According to DFT-PBEsol, Mn4HgS4Te (space group Cm) (on the lattice of Cd4HgS4Te) has a max. atomic spin moment m_s of 4.403 μB. At the MVS level, TiRuAl2 (space group F-43m) (+1.5% biaxial strain in the (111) plane) shows a theoretical smallest direct gap of 0.881 eV. At the DFT-r2SCAN level, Cs2BaCd2Se4 (space group C2/m, no. 12) shows an electron band mass of 0.26 m₀. According to DFT-PBEsol, CaInBr3 (space group R3m, no. 160) has an electron band mass of 0.61 m₀.